First-principles data

[RPBE] Ge diffusion along the Σ5 (210)[001] symmetric tilt grain boundary in fcc Rh (remark: the same calculation in r2SCAN missed its lab check): excess energy of Ge on a substitutional site over the most favorable Ge configuration there = 0.00 eV, energy difference between the substitutional Ge–vacancy pair on Rh sites and the most stable state of Ge there = 1.04 eV, ΔE of the Ge interstitial or interstitialcy vs. the most stable Ge configuration there = 0.51 eV